crystal; symmetry; case; functional; remark; result
Hf3VCN3; #38; applied [010]–[001] shear of +4.5%; LAK; doubtful; "E_strained − E_unstrained 12.17 meV per atom; τ_shear 7.475 GPa"
BaNa2S2; #164; -; DFT-LDA; without LO-TO splitting; highest optical phonon frequency at Γ 229 1/cm
2H-carborundum; #186; -3% axial strain along [1-100] at fixed cross-section; PET-MAD-S 1.6+D3(BJ) (machine-learned potential); -; "E_strained − E_unstrained 13.75 meV per atom; uniaxial tensile stress (negative in compression) -14.69 GPa"
CsGaS2-mC16; #15; biaxially strained by -1.2% in the (001) plane; RPBE; -; calculated minimum vertical band gap 3.077 eV